Simulation summary

ZrC (space group Fm$\bar{3}$m, no. 225), palladium diffusing by the vacancy mechanism, on the Zr sublattice, in a pair with one Zr vacancy by r2SCAN (remark: not checked against measurements) => impurity–vacancy binding energy (positive if attractive) 2.45 eV